crystal  space group  system  functional  result
trigonal Sc2YON2  #156  -  r2SCAN, for the best-conducting or the mean polarisation  threshold energy for interband transitions to give ε″ = 1 (most conductive or averaged polarisation) 0.40 eV; lowest plasmon energy for the electric field along the most conductive direction or averaged over directions 2.14 eV
Na3C4S  P3m1  -  r2SCAN+rVV10, for the best-conducting or the mean polarisation  threshold energy for interband transitions to give ε″ = 1 (most conductive or averaged polarisation) 0.44 eV; lowest plasmon energy for the electric field along the most conductive direction or averaged over directions 1.71 eV
Sr3NdO4  Pm-3m  -  r2SCAN, for the best-conducting or the mean polarisation  threshold energy for interband transitions to give ε″ = 1 (most conductive or averaged polarisation) 1.41 eV; lowest plasmon energy for the electric field along the most conductive direction or averaged over directions 2.16 eV
rhombohedral TaCaN2  #166  -  r2SCAN, for the best-conducting or the mean polarisation  threshold energy for interband transitions to give ε″ = 1 (most conductive or averaged polarisation) 0.61 eV; lowest plasmon energy for the electric field along the most conductive direction or averaged over directions 1.94 eV
1T-TaS2  -  -  r2SCAN, for the best-conducting or the mean polarisation  threshold energy for interband transitions to give ε″ = 1 (most conductive or averaged polarisation) 0.57 eV
rhombohedral AlPdO2  #166  -  r2SCAN, for the best-conducting or the mean polarisation  threshold energy for interband transitions to give ε″ = 1 (most conductive or averaged polarisation) 0.54 eV
tetragonal Ba5O4  #139  -  r2SCAN, for the best-conducting or the mean polarisation  threshold energy for interband transitions to give ε″ = 1 (most conductive or averaged polarisation) 0.86 eV
Ta4N5  I4/m  -  r2SCAN+rVV10, for the best-conducting or the mean polarisation  threshold energy for interband transitions to give ε″ = 1 (most conductive or averaged polarisation) 0.82 eV; lowest plasmon energy for the electric field along the most conductive direction or averaged over directions 3.04 eV
MgHf3N4  P63/mmc  wavelength: 633, thickness: 10  r2SCAN, for the best-conducting or the mean polarisation  threshold energy for interband transitions to give ε″ = 1 (most conductive or averaged polarisation) 0.47 eV
tetragonal AuBaO2  #123  -  r2SCAN, for the best-conducting or the mean polarisation  threshold energy for interband transitions to give ε″ = 1 (most conductive or averaged polarisation) 2.22 eV; lowest plasmon energy for the electric field along the most conductive direction or averaged over directions 2.16 eV
monoclinic Ga4In6Sc2Bi4O21  #8  -  r2SCAN, for the best-conducting or the mean polarisation  threshold energy for interband transitions to give ε″ = 1 (most conductive or averaged polarisation) 2.09 eV; lowest plasmon energy for the electric field along the most conductive direction or averaged over directions 1.89 eV
1T-ZrTe2  P-3m1  -  r2SCAN+D4, for the best-conducting or the mean polarisation  threshold energy for interband transitions to give ε″ = 1 (most conductive or averaged polarisation) 0.65 eV
WGe2  I4/mmm  -  r2SCAN, for the best-conducting or the mean polarisation  threshold energy for interband transitions to give ε″ = 1 (most conductive or averaged polarisation) 0.96 eV
rhombohedral SnBi2PbBa4O12  #146  -  r2SCAN, for the best-conducting or the mean polarisation  threshold energy for interband transitions to give ε″ = 1 (most conductive or averaged polarisation) 0.87 eV; lowest plasmon energy for the electric field along the most conductive direction or averaged over directions 0.51 eV